Co substituting for Sc at the Σ5 (210)[001] symmetric tilt grain boundary in L12 Al3Sc (0.89 solute atoms per nm²) was studied in DFT-PBEsol (remark: not checked against measurements), where its lowest segregation energy relative to the same kind of site in bulk Al3Sc (negative if bound) equals -1.03 eV.